First-principles data

At the TASK level, interstitial oxygen near the interface between amorphous Al2O3 and the underlying amorphous InGa3Zn2O8 (3.6 Å into the amorphous Al2O3 from interface 1, bonded to 1 Al + 1 O at charge +1, bonded to 4 Al at charge -2) (remark: one site in one model; a metastable level in HSE06; the same calculation in HSE06 missed its lab check) shows a Fermi level above the amorphous InGa3Zn2O8 VBM at which charge states 0 and -1 have equal formation energy of 1.03 eV and a Fermi level above the amorphous InGa3Zn2O8 VBM at which charge states -1 and -2 have equal formation energy of 1.34 eV. At the HISS level, V_O with added N near the a-HfO2/a-InGa3Zn2O8 interface (0.7 Å into the amorphous InGa3Zn2O8 from interface 1) (remark: one site in one model; a metastable level in HSE06; the glass itself may hold the carrier; includes a wider rearrangement of the stack; an unsure charge correction; the same calculation in HSE06 missed its lab check) shows a Fermi level above the amorphous InGa3Zn2O8 VBM at which charge states +5 and +4 have equal formation energy of 3.14 eV.